Simulation summary

| Compound | Symmetry | System | Method | Remark | Result | lab value |
|---|---|---|---|---|---|---|
| Fe | I4/mmm | - | GGA-PBE | - | near-Fermi-level density of states (DOS, window half-width ≈ 0.4 eV) 1.256 states/eV per atom; largest on-site spin moment 1.538 μB | Fe (γ (fcc)): ordered moment 0.7 μB (for Fe, precipitates in fcc copper, 1.5-4.6 K, neutron diffraction) |
| CSi3 | No. 160 | neutral Si monovacancy (next to 4 Si), 28-atom supercell | optB86b-vdW | doubtful | near-Fermi-level density of states (DOS, window half-width ≈ 0.4 eV) 0.167 states/eV per atom | - |
| NbSi2Ti | No. 71 | - | GGA-PBE | - | near-Fermi-level density of states (DOS, window half-width ≈ 0.4 eV) 0.520 states/eV per atom | - |
| LaPdPt4 | Cmmm | - | GGA-PBE | - | near-Fermi-level density of states (DOS, window half-width ≈ 0.4 eV) 0.678 states/eV per atom | - |